Calculated properties

[PBEsol] Ga2 Ta1 V1 (Pm) (remark: doubtful: the cell and its end members may not have kept one structure): energy of mixing from TaGa and VGa in the Cmcm structure = 84.09 meV/atom